Task: estimate the mTASK result for CrRh₃ (Pm-3m).
Answer: DOS near EF (about ±0.4 eV) 0.924 states/eV per atom, spin polarization P close to the Fermi level 27.60 % and largest local spin magnetic moment μ_spin 3.445 μB

Q: What does r2SCAN give for the (10-10) surface of WCo4Al (P-3m1) (12.0 Å film)?
A: The specific surface energy is 2.36 J m-2.

Q: What does vdW-DF2 give for F₆SnZn (R-3)?
A: The computed largest energy gap near the Fermi level is 3.369 eV and the computed energy of the lowest unoccupied state relative to the highest occupied state is 3.369 eV.

Q: What does PBEsol give for the (100) surface of Sc8Hf2Zr (P-1) (15.8 Å film)?
A: The workfunction is 3.08 eV.

Task: estimate the PBEsol result for a (110) film of Mg2YAg (about 7 Å thick).
Answer: workfunction 3.62 eV

Task: estimate the MACE-MPA-0 (machine-learned potential) result for TaTi₈ (I4/mmm) (remark: doubtful: it relaxed to a cell whose proportions differ from the given one's by over 8%).
Answer: single-crystal elastic constant C44 54.71 GPa, Hill-averaged Poisson ratio 0.369, longitudinal wave velocity of the polycrystalline aggregate 5.105 km s⁻¹, aggregate shear-wave velocity VS 2.325 km s⁻¹ and θD from the mean sound velocity 301.5 K

Task: estimate the r2SCAN result for AlO₃Sc (P2₁/m).
Answer: computed bandgap 5.43 eV

Task: estimate the PBEsol result for the Ge(In) defect in CsCl-type InRh (substituted fraction x = 1/16).
Answer: substitutional energy 0.40 eV